Computed values

| crystal | space group | system | method | work function [eV] |
|---|---|---|---|---|
| Mo2IrNiGe2 | P-4m2 | (001) surface, 12.6 Å film | PBEsol | 4.3 |